Computed values

We ran PET-OMAD-S (machine-learned potential) on tetragonal Y5PdIn4 (space group P4/mmm) and found that its V/N is 24.5 Å³/atom.
We ran MACE-MPA-0 (machine-learned potential) on orthorhombic AgCu2AsS4 (space group Fmm2) and found that its V/N is 19.9 Å³/atom.
We ran rev-vdW-DF2 on monoclinic PbGeSe2 (space group Cm) and found that its V/N is 28.9 Å³/atom.
We ran PET-OMAD-S (machine-learned potential) on orthorhombic Zr2AuHg (space group Fmmm) and found that its V/N is 19.7 Å³/atom.
When orthorhombic Al2BAs3 (space group Imm2) is calculated with DFT-LDA, the V/N is 19.0 Å³/atom.
We ran r²SCAN on Cs3NaTe4 (space group Immm) and found that its V/N is 49.9 Å³/atom.
When hexagonal CaAlAsO (space group P63mc) is calculated with GGA-PBEsol, the V/N is 18.3 Å³/atom.
We ran r²SCAN on La3InSn3 (space group C2/m) and found that its V/N is 30.8 Å³/atom.
When monoclinic HfNbC (space group Cm) is calculated with GGA-PBEsol, the V/N is 14.7 Å³/atom.
When orthorhombic Sc2ZrO (space group Cmmm) is calculated with r²SCAN+D3(BJ)-ATM, the V/N is 17.4 Å³/atom.
We ran N12 on TaNb5W4Mo2 (space group I4mm) and found that its V/N is 16.5 Å³/atom.
When tetragonal Au2Cu2Sn (space group P4/mbm) is calculated with r²SCAN, the V/N is 16.4 Å³/atom.